First-principles data

According to r²SCAN, an In atom (bonded to 5 O and 1 H; to 6 O without the defect; 2.35 Å from the defect) at an O vacancy holding one H (charge -1; as H on metal; the missing O was bonded to 3 In and 1 Ga; nearest metals Ga at 1.5 Å, Zn at 1.9 Å, Ga at 2.2 Å, Zn at 3.2 Å and Ga at 3.3 Å) in a-InGaZnO4 (remark: not checked against measurements; a learned potential made the glass; metals trap two of the electrons, and in HSE06 such forms are almost never as stable as charge +1; without the cell's charged background, about 0.2 eV higher per unit of positive charge; with the core hole its sign may differ) has an initial-state In 1s binding energy relative to the average for indium in the defect-free film of 0.62 eV and an initial-state In 1s core-level binding energy shift relative to the same atom in the defect-free structure of 0.20 eV.